First-principles data

Task: estimate the PBEsol result for a foreign Mn atom on the (0001) crystal face of Ru (P63/mmc, No. 194) (B ledge (close-packed, triangular-microfacet riser) in an alternating A/B step train on the (01-19) vicinal plane, not reconstructed, 10.5 Å mean terrace width, one Mn for each 8.1 Å of ledge, fcc-hollow manganese adatom on the terrace).
Answer: vertical distance above the unrelaxed terrace plane 1.91 Å and d_min(Mn-Ru) 2.51 Å